- Hf2TiZr6Ag3 [Cmmm]: LAK (remark: doubtful: it includes the strain energy of another functional's geometry) HfZr2Ag–TiZr2Ag mixing energy (P4/mmm endmembers as reference) 6.400 meV/atom